DFT results

Task: estimate the OFR2 result for orthorhombic V$_2$Pt$_3$Pd (space group Pmm2).
Answer: volume 14 Å³ per atom

Task: estimate the rVV10 result for monoclinic VTe$_4$ (space group C2/c).
Answer: volume 30 Å³ per atom